First-principles data

an optimally tuned hybrid (PBE-based) gives As₂CaCdMg (space group P3m1) a tuned share of exact exchange at short range of 29.2 % and a spread of the Wannier function that it's tuned on of 3.41 Å².
an optimally tuned hybrid (PBE-based) gives BiCsF₆ (space group R-3) a tuned share of exact exchange at short range of 40.7 % and a spread of the Wannier function that it's tuned on of 4.61 Å².
an optimally tuned hybrid (PBE-based) gives KLaS₂ (space group R-3m) a tuned share of exact exchange at short range of 32.5 % and a spread of the Wannier function that it's tuned on of 2.39 Å².
an optimally tuned hybrid (PBE-based) predicts that Al₂MgSe₄ (space group R-3m) has a tuned share of exact exchange at short range of 38.9 % and a spread of the Wannier function that it's tuned on of 2.24 Å².
an optimally tuned hybrid (PBE-based) predicts that B₃ClO₉Sr₅ (space group C222₁) has a tuned share of exact exchange at short range of 33.4 % and a spread of the Wannier function that it's tuned on of 1.10 Å².
an optimally tuned hybrid (PBE-based) predicts that BaAgSF (space group P4/nmm) has a tuned share of exact exchange at short range of 24.4 % and a spread of the Wannier function that it's tuned on of 2.41 Å².
an optimally tuned hybrid (PBE-based) predicts that LiBeSb (space group P63mc) has a tuned share of exact exchange at short range of 24.6 % and a spread of the Wannier function that it's tuned on of 4.04 Å².
an optimally tuned hybrid (PBE-based) gives Cl₆HfK₂ (space group P2₁/c) a tuned share of exact exchange at short range of 46.2 % and a spread of the Wannier function that it's tuned on of 1.40 Å².
an optimally tuned hybrid (PBE-based) predicts that BeSe₂Zn (space group I-42d) has a tuned share of exact exchange at short range of 35.4 % and a spread of the Wannier function that it's tuned on of 2.78 Å².
an optimally tuned hybrid (PBE-based) predicts that BiClO₂Sr (space group Cmcm) has a tuned share of exact exchange at short range of 21.6 % and a spread of the Wannier function that it's tuned on of 1.15 Å².
an optimally tuned hybrid (PBE-based) gives AuCsO₂ (space group Cmcm) a tuned share of exact exchange at short range of 20.5 % and a spread of the Wannier function that it's tuned on of 0.91 Å².
an optimally tuned hybrid (PBE-based) predicts that BaNO₂Ta (space group Pmc2₁) has a tuned share of exact exchange at short range of 17.1 % and a spread of the Wannier function that it's tuned on of 2.21 Å².
an optimally tuned hybrid (PBE-based) predicts that H₃ScTe₃Y₂ (space group P-62m) has a tuned share of exact exchange at short range of 29.4 % and a spread of the Wannier function that it's tuned on of 3.39 Å².
an optimally tuned hybrid (PBE-based) gives elpasolite Cs2NaYF6 (space group Fm-3m) a tuned share of exact exchange at short range of 43.0 % and a spread of the Wannier function that it's tuned on of 1.33 Å².
an optimally tuned hybrid (PBE-based) gives Ca₂Li₂O₄Sr (space group R-3m) a tuned share of exact exchange at short range of 28.2 % and a spread of the Wannier function that it's tuned on of 1.25 Å².
an optimally tuned hybrid (PBE-based) gives N₂TiZn (space group P3m1) a tuned share of exact exchange at short range of 13.0 % and a spread of the Wannier function that it's tuned on of 1.70 Å².